orthorhombic AlCuNi (Cmcm, #63), under biaxial strain of +2.4% in the (010) plane; LDA; volume: 11.6 Å³/atom
rhombohedral B₆Ta₂W (R3̄m, #166); PBEsol; transverse speed of sound in a polycrystal: 3.827 km/s; elastic Debye temperature: 610.5 K